Calculated properties

## Cu(acac)2 adsorbed on Al-terminated θ-CuAl2(001) precovered with 5.5 C2H5 per nm², 1.83 nm² cell, acac: acetylacetonate
r2SCAN+rVV10//rev-vdW-DF2 results
remark: a rough estimate, and no saddle
energy to press the molecule through the layer, relative to the gas: 0.54 eV

## Ru(tmm)(CO)3 adsorbed on Ru(0001) precovered with 3.1 tmm per nm², 1.59 nm² cell, tmm: trimethylenemethane
rev-vdW-DF2 results
remark: a rough estimate, and no saddle; the path's top lies elsewhere
energy to press the molecule through the layer, relative to the gas: 0.89 eV

## H2 adsorbed on Mo(110) with an Cl precoverage of 8.9 nm⁻², 1.12 nm² cell
r2SCAN+rVV10//rev-vdW-DF2 results
remark: a rough estimate, and no saddle
energy to press the molecule through the layer, relative to the gas: 0.43 eV

## Al(CH3CH(CH2)CH3)3 adsorbed on Al/Ni-terminated NiAl(110) precovered with 3.0 (Cp) per nm², 1.64 nm² cell
r2SCAN+rVV10//rev-vdW-DF2 results
remark: a rough estimate, and no saddle; the path's top lies elsewhere
energy to press the molecule through the layer, relative to the gas: 0.34 eV